Ir(211) with adsorbed Ir(CH$_2$CHCHCH$_2$) was studied in rev-vdW-DF2 (remark: this method missed its lab check), where its formation energy referenced to solid Ir and gas-phase CH$_4$ and H$_2$ equals 1.96 eV.

Al on Ga's site next to N on O's site in InGaZnO4 [P2/m] (Ga and Zn ordered in rows, charge +2, spin 1/2, on the O site with 2 Ga and 2 Zn at a mean 1.99 Å, about Cs symmetry, nucleus: Al with 4 O at 1.76 to 2.04 Å and 1 N at 1.85 Å, part of the defect, 1.85 Å from the atom with the most spin) was studied in DD-PBE0 on HSE06 geometries (remark: the isotropic part lacks core polarization), where its isotropic component of the aluminum-27 hyperfine interaction equals -15.0 MHz and its axial part b of the aluminum-27 hyperfine interaction (A∥ = A$_{iso}$ + 2b) equals 0.90 MHz.